| Compound | Symmetry | System | Method | Result |
|---|---|---|---|---|
| Mn-Ni-Al compound MnNi2Al4 | #166 | copper dopant on a nickel site, 1 in 8 | HISS | DOS near E_F (about ±0.4 eV) 0.199 states/eV per atom; electron spin polarization in an energy window around E_F 23.06 %; net μ_spin per cell 15.32 μ_B; maximum local spin moment 3.898 μ_B |
| Ru2RhAl3 | P-3m1 | neutral Ru vacancy, 36-atom cell | PBEsol | DOS near E_F (about ±0.4 eV) 0.522 states/eV per atom |